Compound & Space group & Case & Method & Remark & Result \\
\hline
zinc-blende gallium phosphide & - & C interstitial & DD-RSH-CAM & a lower state may be missing; this method missed its lab check on levels & emission bandwidth at 300 K for electron capture by a center of charge +1 0.26 eV \\
gas-phase reaction [Al(SiH3)3]2 → 2 Al(SiH3)3 & - & - & ωB97M(2)//PBE0-D3(BJ) & not checked against measurements & dissociation enthalpy at 298 K 106.1 kJ mol⁻¹ \\
the gas-phase reaction RuCp2 → Ru(cyclo[CCHCHCHCH])Cp + H & - & - & r2SCAN-D4//PBE0-D3(BJ) & not checked against measurements & enthalpy change for the reaction at 298 K 456.5 kJ mol⁻¹ \\
IGZO & P2/m & vacancy–Al complex (V$_{\mathrm{O}}$–Al$_{\mathrm{Ga}}$), with its cations ordered, on the O site with 2 Ga + 2 Zn neighbours at a mean 1.99 Å, net spin 1 μB at charge +1 and 0 μB at charge 0, in a metastable form at charge +1 & HISS & one charge is never the lowest (negative U); the pair isn't bound at some charges; such values missed their lab check & PL FWHM (0 K, hole capture, initial charge 0) 0.48 eV \\
α-cristobalite SiO$_2$(101) with a surface NH$_2$ density of 4.9 nm⁻² & - & band of the wag of CH2 bonded to C and N (mixed with the umbrella of CH3 bonded to C; 3 modes per cell) at the reacting site after the step N-H* + Hf(NEtMe)4 → N-Hf(NEtMe)3* + HNEtMe, 1.6 nm² cell & r2SCAN+rVV10 & one of several forms of this termination; the product may have lower forms & weight of the assigned motion in the band 63 % \\
p(2×2)-O/Ir(111) (0.25 ML, fcc hollow) & - & Si atom (bonded to 4 C) of intact adsorbed SiMe4, coverage 0.98 per nm² & PBEsol ΔSCF on r2SCAN+rVV10 geometries & not checked against measurements & core-level Si 2p3/2 binding-energy shift (relative to Si bonded to 4 C in gaseous SiMe4, after adding the adsorbate-free surface's work function) -0.37 eV \\
SiO2 on Si(110) & - & O atom (bonded to 2 Si at 1.61 Å with an angle of 142°; 4.1 Å from the defect's centre; 3.6 Å into the amorphous SiO2 from the interface) at a Si dangling bond (backed by three O) (charge 0; spin moment 1 μB; 4.3 Å into the amorphous SiO2 from the interface) in a stack & PBEsol ΔSCF on HSE06 geometries & atoms' shifts narrowly missed their lab check; one small model of the interface & initial-state contribution to the O 1s core-level shift relative to the mean line position inside defect-free amorphous SiO$_2$ -0.02 eV; final-state contribution to the O 1s core-level shift relative to the mean line inside defect-free amorphous SiO$_2$ -0.12 eV \\
gas-phase reaction PtF4 → PtF3 + F & - & - & ωB97M(2)//PBE0-D3(BJ) & not checked against measurements; spin-orbit coupling is treated only roughly & bond dissociation energy at 298 K (as an enthalpy) 277.5 kJ mol⁻¹ \\
TiN(111) terminated by a full O overlayer where the next N plane would sit, with one H per three O & - & reaction O-H* + MoO2Br2 → O-MoO2Br* + HBr, 0.93 nm² cell & RPBE//r2SCAN+rVV10 & r2SCAN+rVV10 missed its lab check on barriers; the path was followed in a higher electronic state & E$_{TS}$ − E(separated reactants) 1.08 eV \\
reaction Rh(Me-amd)* → Rh* + Me-amd* on Rh(111) & - & Me-amd: N,N'-dimethylacetamidinate & RPBE//rev-vdW-DF2 & the saddle has no imaginary mode on a rigid slab & reaction barrier measured from the adsorbed reactant 0.05 eV \\
hexagonal lanthana & - & Zn atom occupying a La lattice site, net spin 1 μB at charge 0 and 0 μB at charge -1 & HISS & the same atoms are lower as another defect & mass-weighted lattice relaxation ΔQ between the 0 and -1 charge states 3.66 amu^½ Å; largest single-atom relaxation between charge states 0 and -1 0.24 Å \\
α-AlF$_3$ (01-12) surface with one additional AlF$_3$ unit on it & - & reaction Al* + 3 F* + 3 Sn(acac)2(g) → Al(acac)3(g) + 3 SnF(acac)(g) at the added Al atom (originally bonded to 5 F), 1.92 nm² cell & r2SCAN+rVV10 & this method missed its lab check on which materials etch & overall reaction energy per atom removed 1.61 eV \\
gaseous [CoI2]2 & - & - & ωB97M-V//PBE0-D3(BJ) & spin-contaminated; a ground state's spin is unsure & energy of the septet relative to the singlet 2.7 kJ/mol \\
gaseous Li(OAc) & - & name: (acetato)lithium & PBE0-D3(BJ)//ωB97X-D3(BJ) & not checked against measurements & vertical ionization energy 9.86 eV; adiabatic IE 8.94 eV \\
amorphous 5:1:6 indium-gallium-zinc oxide & - & O atom (bonded to 2 In and 1 Ga; to 3 In and 1 Ga without the defect; 1.73 Å from the defect) at interstitial H (charge +1; as a hydroxyl; nearest metals Zn at 2.5 Å, In at 2.6 Å, In at 2.7 Å, In at 3.1 Å and Ga at 3.2 Å) & r²SCAN & not checked against measurements; a learned potential made the glass; without the cell's charged background, about 0.2 eV higher per unit of positive charge; with the core hole its sign may differ & O 1s BE shift (initial state only) vs. mean O BE of the defect-free film 0.09 eV; defect-induced initial-state shift in the O 1s binding energy of the same atom -0.35 eV \\
gas-phase dissociative electron attachment e⁻ + Cu(nacnac)(NH3) → Cu(NH3)⁻ + nacnac & - & nacnac: N,N'-dimethyl-2,4-pentanediiminato & B2GP-PLYP-D3(BJ)//ωB97X-D3(BJ) & not checked against measurements; spin-contaminated & minimum energy thermochemically required for the reaction at 0 K 3.74 eV \\
an isolated pair of neutral Se and Os atoms & - & lowest electronic state found, relative to the separate atoms & scalar-relativistic Hartree-Fock & not checked against measurements & energy relative to the separated atoms at R = 0.8 Å 531.0 eV; energy relative to the separated atoms at R = 0.9 Å 328.5 eV; energy relative to the separated atoms at R = 1 Å 207.2 eV \\
gas-phase reaction Ru(Me-amd)2(CO)2 → RuH(Me-amd)(CO)2 + CH3NC(CH3)NCH2 & - & Me-amd: N,N'-dimethylacetamidinate & RPBE//PBE0-D3(BJ) & the same calculation in ωB97M-V missed its lab check on main-group barriers; the saddle lies below the separated products; a bond opens before this saddle, over an unknown barrier & one-step enthalpy of activation, 298 K 115.5 kJ mol⁻¹ \\
clean p(2×2)-reconstructed Ge(100) surface with asymmetric (buckled) dimers after uptake of 1.6 O atoms/nm² & - & removal of one surface atom as GeO(g), 1.28 nm² cell & HSE06//r2SCAN+rVV10 & not checked against measurements; a rebuilt layer, which a real surface needn't reach; an upper bound & ΔE$_{rem}$ (minimum over sites found, any ligands supplied by the surface) 3.44 eV \\
amorphous Si$_3$N$_4$ with surface densities of 4.3 NH$_2$ and 4.3 NH per nm² & - & reaction N-H* + MoCl5 → N-MoCl4* + HCl at a full inhibitor layer of butylamine (bound by BuNH2 → C4H11N*; 1.7 per nm²), 1.16 nm² cell & HSE06-D3(BJ)//r2SCAN+rVV10 & not checked against measurements; an unconfirmed saddle; its edge-sharing tetrahedra may be unusually reactive; one patch of a glass that a learned potential made; the slab has a lower form & E$_{TS}$ − E(separated reactants) -1.84 eV; change in transition-state energy due to the inhibitor (inhibited − uninhibited, most favorable site on each) -0.57 eV \\
F-covered monoclinic ZrO$_2$(-111), 18.0 F atoms/nm² & - & reaction Zr* + 4 F* + THF(g) → Zr vacancy + ZrF4(THF)(g) at a top Zr atom (originally bonded to already come out onto the surface, 6.4 Å from its site, and has 6 F), in a rebuilt form of the surface, 1.33 nm² cell & r2SCAN+rVV10 & not checked against measurements; the surface has many rebuilt forms, and lower ones may exist; the surface is metastable, as it has a lower form & overall reaction energy per atom removed 1.48 eV \\
monoclinic HfO2 & P21/c & Nb on Hf's site next to a vacancy of O, on the O site with 4 Hf neighbours at a mean 2.20 Å, net spin 1 μB at charge 0 and 2 μB at charge -1 & HISS & the host also self-traps holes; such values missed their lab check & PL FWHM (0 K, hole capture, initial charge -1) 0.52 eV \\
diamond cubic silicon & - & Te–Au complex (Te$_{\mathrm{Si}}$–Au$_{\mathrm{Si}}$), net spin 1 μB at charge 0 and 0 μB at charge -1 & r²SCAN & the carrier changes its orbital on the way; from an extrapolated curve; such barriers missed their lab check, and real ones can be far lower & hole capture barrier E$_b$ (classical, CCD, initial charge state q = -1) 0.72 eV \\
C$_6$H$_6$ on the (10-11) surface of ruthenium & - & - & optB88-vdW//rev-vdW-DF2 & the same calculation in rev-vdW-DF2 missed its lab check & binding energy to the surface (negative if bound) -2.39 eV; reaction energy of formation from gaseous CH$_4$ and gaseous H$_2$ 3.89 eV \\